Calculated properties

Q: What does DFT (r2SCAN) give for monoclinic CeP7 (#14)?
A: The net magnetic moment is 0.06 μB/atom.

Q: What does DFT (r2SCAN) give for tetragonal HfMnNiAl5 (#107)?
A: The net magnetic moment is 0.39 μB/atom.

Task: estimate the r2SCAN+U result for h-LiMnBO3.
Answer: net magnetic moment 0.00 μB/atom

Task: estimate the r2SCAN+U result for LiTlCoF6 (P42nm).
Answer: net magnetic moment 0.00 μB/atom

Task: estimate the r2SCAN+U+rVV10 result for NiI2F2 (Cmmm).
Answer: net magnetic moment 0.25 μB/atom

Task: estimate the DFT (r2SCAN) result for VMnAl (P3m1).
Answer: net magnetic moment 0.00 μB/atom

Task: estimate the r2SCAN+rVV10 result for monoclinic Cs3Ac2NpSe6 (#12).
Answer: net magnetic moment 0.00 μB/atom

Task: estimate the DFT (r2SCAN) result for tetragonal Ba2RhPt3In4 (#115).
Answer: net magnetic moment 0.03 μB/atom